Computed values

NbPtGe in P21/m by DFT (r2SCAN) -> K_0 187 GPa